Formula & Space group & Functional & EFG V$_{zz}$ (Se) [×10²¹ V/m²] & EFG asymmetry (Se) \\
\hline
Sc$_2$Se & Pnma, #62 & DFT (r2SCAN) & -5.08 & 0.48 \\